DFT results

Compound, Symmetry, Functional, Bulk modulus [GPa]
tetragonal Ga2PdRu, No. 123, r²SCAN, 195